Calculated properties

formula  system  theory  remark  Ni–N distance (bond broken in the reaction) [Å]  Ni-N Mayer bond order (bond broken by the reaction)  length of the silicon–silicon bond that breaks during the reaction [Å]  Mayer bond order of the Si-Si bond cleaved in the reaction  distance between the Ni and Si atoms that become bonded in the reaction [Å]  Mayer bond order for the nickel–silicon bond established in the course of the reaction
transition state of the gas-phase silylation Ni(Me-amd)2 + Si2H6 → Ni(Me-amd)(SiH3) + SiH3N(C(CH3)(NCH3))(CH3)  singlet path, step 1 of 2; Me-amd: N,N'-dimethylacetamidinate  ωB97X-D3(BJ)  spin-contaminated  1.92  0.98  2.48  0.66  2.37  0.46